{"compound": "yttrium tantalate (YTaO₄)", "space_group": "P4̄m2", "method": "PW91", "remark": "doubtful", "conduction-band effective mass [m0]": 0.69}
{"compound": "Zn₄InScO₇", "space_group": "P6₃/mmc", "system": "+3% biaxial strain in the (0001) plane", "method": "GGA-PBE", "conduction-band effective mass [m0]": 0.19}
{"compound": "Li₂GeMoO₆", "space_group": "R3̄", "system": "at 8 GPa", "method": "optB88-vdW", "remark": "doubtful", "conduction-band effective mass [m0]": 1.55}
{"compound": "ordered W₀.₅Mo₀.₅S₂", "system": "nanosheet, -0.5% biaxial strain in its plane", "method": "r²SCAN", "conduction-band effective mass [m0]": 0.39}
{"compound": "ScGa₂AlN₄", "space_group": "P4̄2m", "method": "GGA-PBEsol", "conduction-band effective mass [m0]": 0.27}
{"compound": "ferroelectric lithium niobate", "space_group": "R3c", "system": "at 6 GPa", "method": "r²SCAN", "remark": "doubtful", "conduction-band effective mass [m0]": 1.11}
{"compound": "Y₂GaInN₄", "space_group": "I4̄m2", "method": "AM05", "conduction-band effective mass [m0]": 0.20}
{"compound": "SnGeS₃Se", "space_group": "P1", "system": "+3% biaxial strain in the (001) plane, other dimensions held", "method": "GGA-PBEsol", "conduction-band effective mass [m0]": 0.33}
{"compound": "In₂Al₄Sb₃As₃", "space_group": "Cm", "method": "WC", "conduction-band effective mass [m0]": 0.05}
{"compound": "cubic lanthanum aluminate", "system": "-1.5% uniaxial strain along [110]", "method": "GGA-PBE", "conduction-band effective mass [m0]": 0.56}
{"compound": "Hf₃SiO₈", "space_group": "Immm", "system": "-1.5% biaxial strain in the (100) plane", "method": "r²SCAN", "conduction-band effective mass [m0]": 0.98}
{"compound": "TiSSe", "system": "sheet, on the lattice of HfSSe", "method": "GGA-PBEsol", "remark": "doubtful: the gap is so narrow that the bands may be inverted", "conduction-band effective mass [m0]": 1.04}
{"compound": "Hf₃S₄Se₂", "space_group": "P3̄m1", "method": "r²SCAN", "conduction-band effective mass [m0]": 0.65}
{"compound": "LaLuAl₂O₆", "space_group": "R32", "system": "+2.4% biaxial strain in the (0001) plane", "method": "GGA-PBE", "conduction-band effective mass [m0]": 2.43}
{"compound": "ordered Sn₀.₂₅Si₀.₇₅C", "space_group": "P4̄3m", "system": "+0.8% uniaxial strain along [111]", "method": "GFN1-xTB (tight binding)", "conduction-band effective mass [m0]": 0.52}
{"compound": "SrCaSn₂O₆", "space_group": "P4/mmm", "method": "GGA-PBEsol", "conduction-band effective mass [m0]": 0.19}